According to N12, tetragonal KVH2Cl2 (space group P4/mmm) has a density of states within about 0.4 eV of the Fermi energy of 0.542 states/eV per atom, a spin polarization near the Fermi level of 99.92 % and a largest on-site spin moment of 1.818 μB.

According to r2SCAN, a substitutional W impurity at the Mo site in cubic MoCo4Pt (space group F-43m) (substituted fraction x = 1/4) (remark: doubtful) has a density of states within about 0.4 eV of the Fermi energy of 1.081 states/eV per atom, a spin polarization near the Fermi level of -54.15 %, a total magnetization of the cell of 23.66 μB and a largest on-site spin moment of 1.716 μB.

According to PBEsol, cubic Mg2Pt6B (space group Fm-3m) has a density of states within about 0.4 eV of the Fermi energy of 0.479 states/eV per atom.

At the HSE06+D3(BJ) level, a substitutional Cl impurity at the Se site (site 7 of 7) in trigonal ordered Hf0.2Zr0.8Se1.4Te0.6 (space group P3m1) (substituted fraction x = 1/21) shows a density of states within about 0.4 eV of the Fermi energy of 0.213 states/eV per atom.

According to r2SCAN+rVV10, Ta2GaC MAX phase has a density of states within about 0.4 eV of the Fermi energy of 0.326 states/eV per atom.

At the PBEsol level, a substitutional Co impurity at the Cu site in cubic ScCu4Sn (space group F-43m) (substituted fraction x = 1/16) shows a density of states within about 0.4 eV of the Fermi energy of 0.482 states/eV per atom.

According to r2SCAN, a neutral Nb vacancy (next to 4 Nb and 4 Ru) in Nb3Ru (space group P4/mmm) (32-atom cell) has a density of states within about 0.4 eV of the Fermi energy of 0.717 states/eV per atom.

According to r2SCAN, a substitutional Bi impurity at the Se site (next to 4 Cu) in orthorhombic ordered Cu2Te0.5Se2.5 (space group Pmmn) (substituted fraction x = 1/20) has a density of states within about 0.4 eV of the Fermi energy of 0.544 states/eV per atom.

According to MS-PBEl, Sc substituting for Ti in B11 TiAg (space group P4/nmm) (1 in 16) has a density of states within about 0.4 eV of the Fermi energy of 0.523 states/eV per atom.

At the r2SCAN level, tetragonal Mo2CoNi4Cu (space group P4/mmm) shows a density of states within about 0.4 eV of the Fermi energy of 1.137 states/eV per atom, a spin polarization near the Fermi level of 42.86 % and a largest on-site spin moment of 1.233 μB.

At the r2SCAN+D3(BJ) level, a substitutional Sc impurity at the Y site (site 3 of 4) in orthorhombic Y4CuSn8 (space group Pmm2) (substituted fraction x = 1/8) shows a density of states within about 0.4 eV of the Fermi energy of 0.345 states/eV per atom.

At the LDA level, Si substituting for C in Hf4GeC2P (space group P-6m2) (1 in 8) shows a density of states within about 0.4 eV of the Fermi energy of 0.330 states/eV per atom.

According to PBEsol, a substitutional Cd impurity at the Pd site in B2 PdIn (substituted fraction x = 1/16) has a density of states within about 0.4 eV of the Fermi energy of 0.335 states/eV per atom.

According to r2SCAN, tetragonal Cu4CrSe4 (space group I-42m) has a density of states within about 0.4 eV of the Fermi energy of 0.449 states/eV per atom, a spin polarization near the Fermi level of 65.65 % and a largest on-site spin moment of 2.910 μB.

At the OFR2 level, the neutral O interstitial in trigonal Ag2RhBr6 (space group P-31m) (27 atoms per supercell) shows a density of states within about 0.4 eV of the Fermi energy of 0.734 states/eV per atom.

At the HSE06 level, a neutral O interstitial in IrCo6Ni (space group P-6m2) (24-atom cell) (remark: doubtful: the run may have ended in a false, metastable or unconverged electronic or spin state) shows a density of states within about 0.4 eV of the Fermi energy of 0.289 states/eV per atom, a spin polarization near the Fermi level of -32.66 %, a total magnetization of the cell of 39.58 μB and a largest on-site spin moment of 2.126 μB.

According to r2SCAN, Tl substituting for In in La2Ir4InGa3 (space group P-4m2) (1 in 4) has a density of states within about 0.4 eV of the Fermi energy of 0.448 states/eV per atom.

At the PBEsol level, monoclinic Ca4LaY3Ir4Zn4 (space group C2) shows a density of states within about 0.4 eV of the Fermi energy of 0.628 states/eV per atom and an enthalpy of mixing ΔH_mix from the Amm2 end members CaLaIrZn and CaYIrZn of 0.387 meV atom⁻¹.

At the r2SCAN level, neutral In on the Ti site in hexagonal TiPdIn (space group P63/mmc) (36 atoms per supercell) shows a density of states within about 0.4 eV of the Fermi energy of 0.680 states/eV per atom.

According to HSE06, a neutral missing Ti atom (site 3 of 4) in tetragonal Ti9ZnIn2 (space group P4/mmm) (24 atoms per supercell) has a density of states within about 0.4 eV of the Fermi energy of 0.825 states/eV per atom.

At the LDA level, A15 V3Sn (space group Pm-3n) shows a density of states within about 0.4 eV of the Fermi energy of 1.374 states/eV per atom.

At the rVV10 level, orthorhombic NbTe5 (space group Cmcm) shows a density of states within about 0.4 eV of the Fermi energy of 0.533 states/eV per atom.

According to r2SCAN, a substitutional Ge impurity at the Si site (site 5 of 5) in trigonal HfCo2NiSi5 (space group P3m1) (substituted fraction x = 1/20) has a density of states within about 0.4 eV of the Fermi energy of 0.350 states/eV per atom.

According to HSE06, a substitutional Sb impurity at the Ta site (site 4 of 4) in a sheet of Ta4WSe10 (substituted fraction x = 1/8) has a density of states within about 0.4 eV of the Fermi energy of 0.268 states/eV per atom.

According to r2SCAN+SOC, a freestanding sheet of IrNi3Se8 has a density of states within about 0.4 eV of the Fermi energy of 0.411 states/eV per atom.

According to r2SCAN+rVV10, a substitutional vanadium impurity at the Ta site (site 1 of 2) in trigonal MnTa2S4Se2 (space group P3m1) (substituted fraction x = 1/8) (remark: not the ground state; doubtful: the cells may differ in a second way, such as a distortion that only some of them made, so their differences needn't come from the stated change) has a density of states within about 0.4 eV of the Fermi energy of 0.380 states/eV per atom, a spin polarization near the Fermi level of 17.24 % and a total magnetization of the cell of 15.16 μB.

According to r2SCAN+SOC, a substitutional In impurity at the Sn site (6-fold site) in rhombohedral CaSn2 (space group R-3m) (6.25% In substitution) has a density of states within about 0.4 eV of the Fermi energy of 0.124 states/eV per atom.

At the r2SCAN level, a neutral missing Ge atom (next to 1 Mo, 5 Si and 4 W) in tetragonal ordered W0.75Mo0.25GeSi (space group P4mm) (48 atoms per supercell) shows a density of states within about 0.4 eV of the Fermi energy of 0.253 states/eV per atom.

According to r2SCAN, Sn substituting for Al in LaPt3Al2 (space group P6/mmm) (1 in 12) has a density of states within about 0.4 eV of the Fermi energy of 0.357 states/eV per atom.

At the rev-vdW-DF2 level, Ti5Ru8Al3 (space group P2/m) shows a density of states within about 0.4 eV of the Fermi energy of 0.448 states/eV per atom.

According to r2SCAN, a substitutional Ru impurity at the Rh site in orthorhombic CrIr2Rh (space group Ama2) (substituted fraction x = 1/8) (remark: doubtful) has a density of states within about 0.4 eV of the Fermi energy of 0.871 states/eV per atom, a spin polarization near the Fermi level of 28.73 %, a total magnetization of the cell of 9.378 μB and a largest on-site spin moment of 2.392 μB.

According to MS-B86bl, neutral Cu on the Zr site (site 2 of 2) in orthorhombic ZrCuGa (space group Imm2) (24 atoms per supercell) has a density of states within about 0.4 eV of the Fermi energy of 0.583 states/eV per atom.